Calculated properties

Pd3Be (No. 63) by RPBE (remark: not checked against measurements) => electron-phonon coupling constant λ 0.140, transport electron-phonon coupling constant λ_tr (along a) 0.127, transport electron-phonon coupling constant λ_tr (along b) 0.135, transport electron-phonon coupling constant λ_tr (along c) 0.150, logarithmic average phonon energy ω_log 13.3 meV